Within PBEsol, beta-AsPd2 is found to have a calculated bandgap of 0.00 eV. When it is measured, the band gap is 0 eV (Fe2P type (C22), a metal, no gap). Within SevenNet-0 (machine-learned potential), a freestanding sheet of Pt4SSe3Te4 (remark: doubtful: the cell and its end members may not have kept one structure) is found to have a mixing energy relative to isostructural PtSeTe and PtSTe sheets of 3.177 meV per atom. Si4TiV(001) surface [P2/c] (11.5 Å film) was studied in LDA, where its work function equals 4.89 eV. Within PBE, InN5Sc4(100) surface [C2/m] (13.8 Å film) is found to have a work function of 3.07 eV. LaNbO8Si2 [I-4m2] was studied in SevenNet-0 (machine-learned potential), where its atomic volume equals 12.2 A^3/atom. pyrite-type PdSb2(001) surface (12.9 Å film) was studied in PET-MAD-S 1.6 (machine-learned potential), where its γ_surf equals 0.67 J m-2. Within PBE, BaO6SrTi2 [Fm-3m] (remark: doubtful: it includes the strain energy of another functional's geometry) is found to have a mixing energy relative to SrTiO3 and BaTiO3 in the I4/mcm structure of 6.403 meV per atom. B3Fe2Ni [Cmcm] was studied in r²SCAN+rVV10, where its D(E) averaged from about 0.4 eV below to about 0.4 eV above E_F equals 0.363 states/eV per atom, its spin polarization near E_F equals -23.33 % and its largest atomic spin magnetic moment equals 2.085 Bohr magnetons. Within PBEsol, GaMgRuZr(110) surface [F-43m] (4.5 Å film) is found to have a work function of 3.66 eV. Within HSEsol, Ti replacing Bi in a sheet of BiBr3 (12.5% Ti) (remark: doubtful) is found to have a calculated largest energy gap near the Fermi level of 2.488 eV. Within SevenNet-0 (machine-learned potential), AsNb2P(100) surface [Imm2] (10.1 Å film) is found to have a γ_surf of 1.87 J m-2. A freestanding sheet of BiSbSeTe2 [R3m] (2 layers) was studied in PBE+D3(BJ) (remark: doubtful), where its E_vac − E_VBM equals 5.46 eV.